DFT results

Task: estimate the PBEsol result for the point defect Pt_i⁰ in monoclinic SnPtTe4 (P2/m) (24-atom host supercell).
Answer: largest shift of a host atom 0.548 Å

Task: estimate the r2SCAN result for the point defect H_i⁰ in alpha-VSO5 (28-atom host supercell).
Answer: largest shift of a host atom 0.251 Å

Task: estimate the PBEsol result for the point defect Te_i⁰ in monoclinic Pb4SnS4Te (Cm) (30-atom host supercell).
Answer: largest shift of a host atom 0.949 Å

Q: What does r2SCAN give for the point defect C_i⁰ in hexagonal ordered Ba0.75Ca0.25 (P63/mmc) (24-atom host supercell)?
A: The largest shift of a host atom is 0.533 Å.

Task: estimate the PBE result for the point defect Vac_O⁰ (site 2 of 6) in orthorhombic ordered Zr0.75Hf0.25O2 (Amm2) (24-atom host supercell).
Answer: largest shift of a host atom 0.090 Å

Q: What does PBE give for the point defect Li_i⁰ in orthorhombic ordered Mg0.5Hg0.5F2 (Cmmm) (24-atom supercell at -0.8% (100) epitaxial strain, {110} in tetragonal indexing)?
A: The largest shift of a host atom is 0.426 Å.

Q: What does PBE give for the point defect La_i⁰ in monoclinic LaYNb2O8 (C2) (24-atom host supercell)?
A: The largest shift of a host atom is 0.513 Å.

Task: estimate the PBEsol result for the point defect Ga_i⁰ in GaP (32-atom host supercell).
Answer: largest shift of a host atom 0.103 Å